Simulation summary

[HSE06] trigonal CoCdCsH₆ (No. 149), at 3 gigapascals: lattice constant a = 4.689 Å, lattice constant c = 6.055 Å, density = 4.470 g/cm³, mean distance to the nearest neighbour = 1.717 Å, shortest distance from H to its first shell of neighbours = 1.529 Å, longest distance from H to its first shell of neighbours = 1.529 Å
[PET-OMAD-S (machine-learned potential)] Zr2InN (R3m): lowest optical phonon at the zone centre (negative if imaginary) = 78.94 cm⁻¹
[LDA] YIr3Si2 (P6/mmm): lowest optical phonon at the zone centre (negative if imaginary) = 46.70 cm⁻¹
[PBEsol] tetragonal strontium molybdate(IV): reflectance at 589 nm = 84.46 %, refractive index at 589 nm = 0.130, extinction coefficient at 589 nm = 1.435, refractive index at 193 nm = 1.982, extinction coefficient at 193 nm = 0.793
[PBEsol] RuWMoO8 (Cm), +1.5% biaxial strain in the (100) plane: lattice constant a = 20.04 Å, lattice constant b = 3.883 Å, lattice constant c = 3.806 Å, density = 5.706 g/cm³, mean distance to the nearest neighbour = 1.862 Å, shortest distance from W to its first shell of neighbours = 1.774 Å
[PBEsol] Mg2Pb2P3As (C2): lowest optical phonon at the zone centre (negative if imaginary) = 51.77 cm⁻¹
[r²SCAN+D3(BJ)] monoclinic Ti₂TaS₂Se₄ (No. 8), (001) plane strained biaxially by -0.5%: volume = 20.9 Å³/atom
[LDA] trigonal ordered Ga₀.₅Al₀.₅P₀.₅Sb₀.₅ (No. 156): bulk modulus = 66 GPa
[SOGGA] orthorhombic NbLi₃S₂Se₂ (No. 35), +1.6% biaxial strain in (100), no Poisson relaxation: mean electron effective mass = 1.73 m_e
[PBEsol] MgLaIrGe2 (I-4m2): density of states within about 0.2 eV of the Fermi level = 0.463 states/eV per atom
[MACE-MPA-0 (machine-learned potential)] monoclinic ordered TaW₀.₂₅Mo₀.₇₅ (No. 12): shear modulus (Hill average) = 81.39 GPa, Young's modulus (Hill average) = 222.4 GPa, highest zone-centre vibration of the computed cell = 215.1 cm⁻¹, energy relative to the Pmmm order = 0.661 meV/atom, Poisson's ratio (Hill average) = 0.366, longitudinal speed of sound in a polycrystal = 5.129 km/s
[r2SCAN] monoclinic BaSiP₂O₈ (No. 12), (001) plane strained biaxially by -2.4%: mean electron effective mass = 0.56 m_e
[HSE06] trigonal RhCaO₆Br (No. 149), (0001) plane strained biaxially by +1.2%: calculated band gap = 2.50 eV
[r²SCAN-L] rhombohedral PdCo (No. 166), at 10 gigapascals: volume = 12.6 Å³/atom
[optPBE-vdW] monoclinic ordered LaInSe₀.₅S₂.₅ (No. 8): mean electron effective mass = 0.20 m_e
[HSE06] monoclinic CdSr₂GeN (No. 11), (001) plane strained biaxially by -2%: density of states within about 0.2 eV of the Fermi level = 0.336 states/eV per atom, mean in-plane stress, positive in tension = -2.169 GPa
[r²SCAN+SOC] orthorhombic CuPdRhZr (No. 47): density of states within about 0.2 eV of the Fermi level = 0.206 states/eV per atom
[PBEsol+SOC] trigonal TiMoW₂Te₈ (No. 156): calculated band gap = 0.00 eV
[TASK] Fe7Ga (I4/mmm): density of states within about 0.2 eV of the Fermi level = 0.576 states/eV per atom, spin polarisation near the Fermi level = -50.53 %, largest spin moment on one atom = 2.811 μB
[HSE06] orthorhombic lithium tetraselenophosphate (Li₃PSe₄) (No. 31), (010) plane strained biaxially by -0.8% (remark: doubtful): mean electron effective mass = 0.64 m_e
[PBEsol] rhombohedral Ni₃Cu₃Fe (No. 160): density of states within about 0.2 eV of the Fermi level = 0.931 states/eV per atom, spin polarisation near the Fermi level = -55.60 %, largest spin moment on one atom = 2.424 μB
[PBEsol] wurtzite lithium bromide, at 1.5 gigapascals: lattice constant a = 4.056 Å, lattice constant c = 6.460 Å, density = 3.134 g/cm³, mean distance to the nearest neighbour = 2.462 Å, shortest distance from Br to its first shell of neighbours = 2.462 Å, longest distance from Br to its first shell of neighbours = 2.470 Å; vs expt.: LiBr (Fm-3m) at ambient pressure: density 3464 kg/m³ (298 K)
[PBEsol] monoclinic Zn₂Ba₄PNAs₂ (No. 6), (001) plane strained biaxially by -0.5%: hole mass (harmonic mean over directions) = 0.255 m_e, energy relative to the unstrained cell = 0.341 meV/atom, mean in-plane stress, positive in tension = -0.358 GPa
[SevenNet-0 (machine-learned potential)] hexagonal Hf₂CSb (No. 194): formation energy = -0.84 eV/atom